Computed values

Within r2SCAN, Tb$_3$Pd$_3$Ga$_8$ [Immm] (species: O2) is found to have an exothermicity of the O$_2$ uptake reaction of 10.38 eV per molecule and a first-step gravimetric O$_2$ capacity of 0.8 %.